DFT results

We ran r2SCAN ΔSCF on r2SCAN+rVV10 geometries on a surface Ti atom (bonded to 5 N, and to Cl of the adsorbate; 0.1 Å above the adsorbate-free surface's top heavy atom) beside reacted ClF3 (split into Cl (on Ti) and 3 × F (on Ti)) on bare, unpassivated (100) TiN (coverage 0.86 × 10¹⁴ cm⁻²) (remark: its lab check passed, but had no case like this; other products may be lower) and found that its core-level Ti 2p3/2 binding-energy shift (relative to the substrate's own line) is 0.68 eV, its initial-state part of the Ti 2p3/2 shift (relative to the substrate's own line) is 0.73 eV and its final-state (screening) part of the Ti 2p3/2 shift (relative to the substrate's own line) is -0.05 eV.
We ran RPBE ΔSCF on r2SCAN+rVV10 geometries on a surface Ti atom (bonded to 8 Si, and to O of the adsorbate; level with the adsorbate-free surface's top heavy atom) beside intact adsorbed MeOH on clean C54-TiSi2(001) (coverage 0.64 × 10¹⁴ cm⁻²) (remark: its lab check passed, but had no case like this; the thin slab distorts; the surface is metastable, as it has a lower form) and found that its core-level Ti 2p3/2 binding-energy shift (relative to the substrate's own line) is 0.62 eV.